Crystal & Space group & Method & Remark & Mixing enthalpy with respect to P4/mmm Mg3Zn2Sn and P4/mmm Cd3Zn2Sn [meV/atom] \\
\hline
Mg5CdZn4Sn2 & I4/mmm & r2SCAN & doubtful: the cell and its end members may not have kept one structure & 2.259 \\
ordered Mg0.5Cd2.5Zn2Sn & #139 & r2SCAN & doubtful: the cell and its end members may not have kept one structure & -3.369 \\